First-principles data

hybrid DFT (HSE06) predicts that a Ga-on-Cu substitution (GaCu) (site 1 of 2) in enargite-type copper selenophosphate (1 in 12) (remark: doubtful: it includes the strain energy of another functional's geometry) has a substitution energy E_sub of 1.2 eV.
r²SCAN+D3(BJ) gives Mg2Al2S2Se3 [P-3m1] a hole effective mass mh* harmonically averaged over directions of 0.586 m_e.
hybrid DFT (HSE06) predicts that a Mg-on-Al substitution (MgAl) in MoSi2-type Au2Al (1 in 9) has an average DOS within approximately ±0.4 eV of the Fermi level of 0.209 states/eV per atom.
HSE12s predicts that the Ag4Al7(100) surface [C2/m] (9.1 Å film) has a calculated energy band gap of 0.0 eV.